First-principles data

formula  space group  system  method  result
Pd$_5$Pb  R32  -  PBEsol  lowest optical phonon frequency at Γ (imaginary shown as negative) 68.24 cm-1
BaMnN3  Cmcm  -  SevenNet-l3i5 (machine-learned potential)  lowest optical phonon frequency at Γ (imaginary shown as negative) -141.9 cm-1
AuInSe$_2$  R$\bar{3}$m  -  PET-OMAD-S (machine-learned potential)  lowest optical phonon frequency at Γ (imaginary shown as negative) 50.62 cm-1
Ca$_3$Sc$_2$O$_6$  I4/mmm  -  MACE-MPA-0 (machine-learned potential)  lowest optical phonon frequency at Γ (imaginary shown as negative) -110.3 cm-1
TaCr$_2$Mn  F$\bar{4}$3m  -  PET-OMat-S (machine-learned potential)  lowest optical phonon frequency at Γ (imaginary shown as negative) 221.2 cm-1
AuAsO$_2$  P2$_1$/m  -1.6% (001) biaxial strain  PBEsol  lowest optical phonon frequency at Γ (imaginary shown as negative) 61.19 cm-1; mean clamped-ion dielectric constant 8.440; long-wavelength refractive index n$_∞$ averaged over polarisation directions 2.905
HfMo$_2$TiN$_2$  Pm  -  SevenNet-l3i5 (machine-learned potential)  lowest optical phonon frequency at Γ (imaginary shown as negative) 97.32 cm-1
MgHg2Zn3Te6  P3m1  -1.2% uniaxial strain along [0001]  r2SCAN  lowest optical phonon frequency at Γ (imaginary shown as negative) 16.44 cm-1
Zn$_3$In$_2$O$_6$  R3m  +3% (0001) biaxial strain  HSE06  lowest optical phonon frequency at Γ (imaginary shown as negative) 58.81 cm-1
LaTi$_2$Mn$_3$  P4/mmm  -  PBEsol  lowest optical phonon frequency at Γ (imaginary shown as negative) 61.76 cm-1
SrMgSb  I4/mmm  -  SevenNet-0+D3(BJ) (machine-learned potential)  lowest optical phonon frequency at Γ (imaginary shown as negative) 41.33 cm-1
Au2Cu  P4/nmm  -  HSE06  lowest optical phonon frequency at Γ (imaginary shown as negative) 50.19 cm-1
TiNbRu$_3$Al  Amm2  -  PBEsol  lowest optical phonon frequency at Γ (imaginary shown as negative) 133.1 cm-1; electron-phonon coupling parameter 0.143; electron mean free path at 300 K 26.60 nm
TaPd  P4/mmm  -  LDA  lowest optical phonon frequency at Γ (imaginary shown as negative) 133.2 cm-1
KIn$_2$Cu$_3$P$_2$  R$\bar{3}$m  at the lattice parameters of KNa$_2$Cu$_3$P$_2$  PET-OMAD-S (machine-learned potential)  lowest optical phonon frequency at Γ (imaginary shown as negative) 54.52 cm-1
fct iron platinum  -  -  EAM (force field)  lowest optical phonon frequency at Γ (imaginary shown as negative) 161.0 cm-1